Computed values

Task: estimate the GLLB-SC result for CdPb2S2Se in #164.
Answer: electron effective mass 0.28 electron masses

Q: What does r²SCAN give for Ga2Al2In3P7 in Imm2?
A: The electron effective mass is 0.39 electron masses.

Q: What does r2SCAN+rVV10+SOC give for ZnHg2MgTe4 in #115?
A: The electron effective mass is 0.06 electron masses.

Task: estimate the HSE06 result for SnMnAg2S4 in #121.
Answer: electron effective mass 0.18 electron masses